DFT results

rutile-phase TiO2 with 2 substitutional Si on the Ti sublattice per 8-formula-unit supercell, one special quasirandom structure, stress-free, monoclinic Cm, axes of the ideal rutile cell ordered a ≤ b; PBEsol on r2SCAN+rVV10 geometries (remark: not checked against measurements); avg. Ti Born effective charge (BEC, aa component) 5.71 e; average Born dynamical charge of Ti along b 5.71 e; mean titanium Born dynamical charge along c 6.82 e; avg. Si Born effective charge (BEC, aa component) 4.23 e; average Born dynamical charge of Si along b 4.23 e; mean silicon Born dynamical charge along c 5.33 e
(001)-oriented SrTiO3/BaZrO3 perovskite superlattice, 1 and 1 cation planes in turn, stress-free, space group Pc, pseudocubic axes a ≤ b; PBEsol on r2SCAN+rVV10 geometries (remark: not checked against measurements); avg. Ti Born effective charge (BEC, aa component) 5.58 e; average Born dynamical charge of Ti along b 5.58 e; mean titanium Born dynamical charge along c 6.11 e; avg. Zr Born effective charge (BEC, aa component) 6.10 e; average Born dynamical charge of Zr along b 6.10 e; mean zirconium Born dynamical charge along c 6.53 e
TiO2 in the anatase structure with Ti-site substitution of 1 Sn per 8 f.u., (001) epilayer, biaxial strain -2%, SG P-42m, parent anatase axes, a ≤ b; PBEsol on r2SCAN+rVV10 geometries (remark: not checked against measurements; its symmetry isn't settled); avg. Ti Born effective charge (BEC, aa component) 6.35 e; average Born dynamical charge of Ti along b 6.35 e; mean titanium Born dynamical charge along c 5.33 e; avg. Sn Born effective charge (BEC, aa component) 4.68 e; average Born dynamical charge of Sn along b 4.68 e; mean tin Born dynamical charge along c 4.83 e
rutile polymorph of TiO2, (110) film at +1% biaxial strain, space group Imma, the ideal rutile cell's axes a ≤ b; PBEsol on r2SCAN+rVV10 geometries (remark: not checked against measurements; its symmetry isn't settled); avg. Ti Born effective charge (BEC, aa component) 6.13 e; average Born dynamical charge of Ti along b 6.13 e; mean titanium Born dynamical charge along c 7.55 e; avg. O Born effective charge (BEC, aa component) -3.06 e; average Born dynamical charge of O along b -3.06 e; mean oxygen Born dynamical charge along c -3.77 e